First-principles data

compound & symmetry & case & theory & mean outward displacement of first-shell atoms from the defect site [Å] & maximum displacement of a host atom from its unrelaxed position [Å] \\
\hline
AlCuTi2 & Pmmm, no. 47 & neutral Ti antisite on the Al site (TiAl), supercell of 32 atoms & PBEsol & 0.006 & 0.039 \\
CaAlAs & P3m1 & neutral Al vacancy, 27-atom cell & PBEsol & -0.202 & 0.689 \\
H5Ti4 & P-42m, no. 111 & neutral H vacancy defect (VH) (site 2 of 3), supercell of 36 atoms & PBE & -0.084 & 0.091 \\
Co3Sn2S2 & R-3m & neutral S vacancy, 28-atom cell & PBE & -0.027 & 0.151 \\